Calculated properties

Q: What does r2SCAN give for Ba3Sr2SnS6 [C2] (remark: doubtful)?
A: The m_h* (harmonic average over directions) is 1.358 m0.

Q: What does r2SCAN give for an As atom occupying an Al lattice site in normal spinel nickel aluminum oxide (25% As substitution)?
A: The unit cell dimension a is 8.275 angstrom, the ⟨d⟩ from the doped site to its 6 NNs is 2.120 angstrom and the per-atom volume change ΔV/V_0 is 7.688 %.

Q: What does r2SCAN give for a neutral Ga vacancy (site 1 of 2) in Ga2 Hg1 S2 Se2 [P1] (35-atom simulation cell, with respect to the elemental phases)?
A: The defect formation enthalpy ΔH_f is 4.57 eV.

Task: estimate the DD-PBE0 result for Co substituting for Ta in wolframite InTaO4 [P2/c] (1 in 4).
Answer: computed maximum gap around the Fermi energy 2.547 eV, computed E_LUMO − E_HOMO 2.547 eV, total magnetic moment per cell 2 μ_B and largest atomic spin magnetic moment 0.638 μ_B